DFT results

Within PBEsol, BiSbIn2O6 in R3, #146 is found to have a mean electron effective mass of 1.27 electron masses.

the scandium gallium aluminum nitride ScGa2AlN4 in Pm, #6 was studied in LDA, where its mean electron effective mass equals 0.30 electron masses.

La2Yb2Se5S in Cm, #8 was studied in PBEsol, where its mean electron effective mass equals 0.55 electron masses.

Within HSE06+D3(BJ), a sheet of Ga2TeSe in C2/m (3 layers) (remark: doubtful) is found to have a mean electron effective mass of 0.21 electron masses.

NaLiCa2In2F12 in P3, #143 was studied in mBJ, where its mean electron effective mass equals 0.84 electron masses.

MgCd2ZnTeS3 in Cm was studied in SCAN+rVV10, where its mean electron effective mass equals 0.18 electron masses.

Within optB88-vdW, Cd4ZnSe2Te3 in Imm2, #44 is found to have a mean electron effective mass of 0.05 electron masses.

Within PBEsol, Cs2K2CdAsP in R3m is found to have a mean electron effective mass of 0.28 electron masses.

CsKTeSe in P3m1, #156 was studied in r2SCAN, where its mean electron effective mass equals 0.37 electron masses.

Within r2SCAN, the barium gold nitride Ba2AuN in R-3m, #166 is found to have a mean electron effective mass of 0.26 electron masses.

A sheet of tin zinc oxide Sn3ZnO4 in Amm2, #38 (3 layers) was studied in LDA, where its mean electron effective mass equals 0.48 electron masses.

Within r2SCAN, cesium selenite (Cs2SeO3) in P-3m1, #164 (remark: doubtful) is found to have a mean electron effective mass of 2.15 electron masses.

Within rev-vdW-DF2, the strontium magnesium iodide SrMg2I6 in C2/m, #12 is found to have a mean electron effective mass of 0.32 electron masses.

the tantalum tungsten oxide Ta2W2O11 in R-3m, #166 was studied in r2SCAN+D3(BJ), where its mean electron effective mass equals 0.71 electron masses.

Within MS0, intermetallic ZrAuGa in F-43m, #216 is found to have a mean electron effective mass of 0.46 electron masses.

Within r2SCAN, silver aluminum telluride (AgAlTe2) in P2_1/c, #14 is found to have a mean electron effective mass of 0.14 electron masses.

Within LDA, a sheet of SbSeCl in R-3m, #166 (2 layers) is found to have a mean electron effective mass of 0.17 electron masses.

A sheet of CdAt2 in R-3m, #166 (4 layers) was studied in r2SCAN+D3(BJ) (remark: doubtful), where its mean electron effective mass equals 0.37 electron masses.

Within WC, Al2S2Te in I4_1md, #109 is found to have a mean electron effective mass of 0.51 electron masses.

ZnAlSbTe in R3m, #160 was studied in HSE12, where its mean electron effective mass equals 0.15 electron masses.

A sheet of AcFBrI in R3m, #160 (1 layer) was studied in HSE06+D3(BJ), where its mean electron effective mass equals 0.54 electron masses.

Within PBEsol, Zn6S2Te3Se in P1, #1 is found to have a mean electron effective mass of 0.11 electron masses.

Within SOGGA, LiLuSeS in P1, #1 (remark: doubtful) is found to have a mean electron effective mass of 0.37 electron masses.

K2HfHF5 in Amm2, #38 was studied in rSCAN, where its mean electron effective mass equals 1.51 electron masses.